Simulation summary

| formula | theory | remark | reaction energy with each species adsorbed separately [eV] |
|---|---|---|---|
| the reaction cyclo[C(CH2CH3)CH(O)CHCHCHCH]* → cyclo[C(CH2CH2)CH(O)CHCHCHCH]* + H* on Ru(10-15) | RPBE//rev-vdW-DF2 | not checked against measurements | -0.24 |